compound & case & method & remark & adsorption-induced change in the spin magnetic moment of the ferromagnetic slab [μB per molecule] \\
\hline
pristine (111) facet of Ni & ordered monolayer of the alcohol C4H10O (R-OH → RO* + ½ H2, R = butyl), 5.5 molecules per nm², 2 per cell & rev-vdW-DF2 & not checked against measurements; uncertain by about 0.2 μB & 0.1 \\
pristine (0001) facet of Co & ordered monolayer of the phosphonic acid C18H39O3P (R-PO(OH)2 → RPO3* + H2, R = octadecyl), 3.81 molecules per nm², 1 per cell & optB88-vdW on rev-vdW-DF2 geometries & not checked against measurements; uncertain by about 0.2 μB & 0.1 \\